substitutional defect Ag_Mo in an unsupported 2H-MoS₂ sheet one monolayer thick | rev-vdW-DF2 (remark: a lower bound, as the guest's own compounds aren't counted; not checked against measurements) | formation energy of the neutral defect, Mo-rich, relative to face-centred cubic Ag 6.77 eV | formation energy of the neutral defect, S-rich, relative to face-centred cubic Ag 4.09 eV
H-adatom-decorated Nb_W in isolated 1L 2H-WSe₂ | rev-vdW-DF2 (remark: the same atoms are lower as another defect; not checked against measurements) | formation energy when neutral (from bcc Nb, H2 gas and bcc W) -0.22 eV
C_S defect in freestanding single-layer 2H-WS₂ at +2% biaxial strain | r²SCAN+rVV10 (remark: not checked against measurements) | formation energy when neutral (from graphite and α-S) 3.79 eV